compound  space group  case  functional  remark  result
hydroxylated anatase TiO2(001), with 4.7 terminal OH per nm²  -  surface O atom (bonded to H and Ti, and to Ga of the adsorbate; donating an H bond to O; 0.1 Å below the adsorbate-free surface's top heavy atom) beside intact adsorbed GaMe3, coverage 0.78 per nm²  HSE06 ΔSCF on r2SCAN+rVV10 geometries  its lab check passed, but had no case like this; the real surface's full reconstruction is left out  BE(O 1s) relative to E_vac of the surface prior to adsorption (single-line experimental calibration) 536.55 eV; O 1s binding energy shift relative to the substrate peak 0.80 eV
surface step MoI4* + Si* → MoI3* + SiI* on an Mo(110) slab carrying 10.7 preadsorbed Si atoms per nm²  -  1.12 nm² cell  RPBE//rev-vdW-DF2  an adsorbed state may be short-lived; a lower path, on which other bonds change too, may exist  barrier height from the separately adsorbed reactants 0.64 eV
added Ir atom in a-GeS2  -  charge +3, Fermi level at mid-gap, mean over cells' lowest sites  r2SCAN+rVV10 on r2SCAN geometries  not checked against measurements; a learned potential made the glass; charge or spin leaves the guest in some cells; the guest binds to a flaw of the glass in some cells  solution energy referenced to bulk Ir 3.24 eV; solution energy relative to an isolated Ir atom -4.33 eV
gas-phase dissociative ionization e⁻ + NbF5(PMe3) → NbF4(PMe3) + F⁺ + 2 e⁻  -  -  r2SCAN-D4//ωB97X-D3(BJ)  not checked against measurements  thermochemical onset at 0 K 23.14 eV
the reaction CH3CH2I* → CH3CHI* + H* on Ir(111) precovered with 2.5 Me-amd per nm²  -  1.61 nm² cell, Me-amd: N,N'-dimethylacetamidinate  optB88-vdW//rev-vdW-DF2  not checked against measurements  reaction energy for separately adsorbed reactants and products -0.27 eV
homogeneous gas reaction in which InH(CH3)2 and BH3 swap ligands to yield InH2(CH3) and BH2CH3  -  -  ωB97X-D3(BJ)  -  S(products) − S(reactants) at 298 K and 1 bar 17.0 J/(mol K); ZPE correction to ΔH_rxn 0.1 kJ mol⁻¹
scandium trialuminide  Pm-3m, No. 221  freestanding 1.3 nm thick membrane with (110) surface orientation, made, 9 atomic layers, both faces Al-terminated, with 4.2 Cl atoms/nm² adsorbed in an ordered layer on the top face  PBEsol on rescaled r2SCAN geometries  this method missed its lab check on elements' work functions  mean work function φ (upper and lower surfaces) 4.22 eV
otherwise bare AlN(11-20) surface  -  reaction C2H5* + H* → C2H6(g) (recombinative desorption) at two bonded surface atoms (Al-C2H5 and N-H), 1.07 nm² cell  HSE06-D3(BJ)//r2SCAN+rVV10  r2SCAN+rVV10 missed its lab check on barriers  reaction barrier 1.61 eV
beta-Ga2O3  C2/m  Ca on Ga's site next to Li on Ga's site, in its lowest form at each charge  HSE06  the supercell may bias an open shell's anisotropy; not checked against measurements  formation energy relative to the unstrained crystal at -1.5% hydrostatic volume strain, defect charge 0 234 meV; formation energy relative to the unstrained crystal at +1.5% hydrostatic volume strain, defect charge 0 -254 meV; ΔE_form (-2% biaxial strain, (001) plane, q = 0) 505 meV; ΔE_form (+2% biaxial strain, (001) plane, q = 0) -665 meV; strain-induced shift in formation energy for charge state q = 0, uniaxial stress along [100], ε = -1% 94 meV; strain-induced shift in formation energy for charge state q = 0, uniaxial stress along [100], ε = +1% -103 meV
o-hafnium oxide  Pca21, No. 29  In dopant on a Hf site, charge -2, spin 1/2, about C1 symmetry, nucleus: O with 3 Hf at 2.10 to 2.17 Å and 1 In at 2.26 Å, 2.26 Å from the atom with the most spin  r2SCAN on HSE06 geometries  this charge is never the stable one; the electron may be partly the host's own; in a test radical the isotropic part was over 25% off the all-electron value  ¹⁷O isotropic hyperfine coupling constant -81.5 MHz; electron–nuclear dipolar coupling constant T for ¹⁷O (A∥ = A_iso + 2T) -5.03 MHz
cleavage of the Sn–O bond in the tin-oxo resist model cluster Sn(CH3)2(OH)-OSn(OH)2CH3 by aqueous HF  -  3 further explicit waters, etchant at 1 mol/L, a path on which the metal first binds the new group  PBE0-D3(BJ)/SMD//B3LYP-D4  this method missed its lab check; includes the metal's uptake of water; the metal may hold too few waters; forms with a further bridge, which can be much lower, were left out  ΔG of the reactant complex vs. separated reactants (25 °C) -10.9 kJ mol⁻¹; Gibbs energy change at 25 °C on going from the separated reactants to transition state 1 (Sn-F formation accompanied by 3 H transfers) 5.4 kJ mol⁻¹; ΔG for forming the first intermediate, with the bond unbroken and a new non-water ligand on the metal, from the separate reactants at 25 °C -24.0 kJ mol⁻¹; free energy of the second transition state (2 hydrogen transfers) with respect to the isolated reactants at 25 °C -5.1 kJ mol⁻¹; ΔG of the second intermediate vs. separated reactants (bond intact, new ligand other than H2O on the metal, 25 °C) -27.1 kJ mol⁻¹; ΔG_PC relative to isolated reactants (T = 25 °C) -15.1 kJ mol⁻¹
gaseous WBr3I2  -  -  ωB97M-V//ωB97X-D3(BJ)  -  ground-state spin multiplicity 2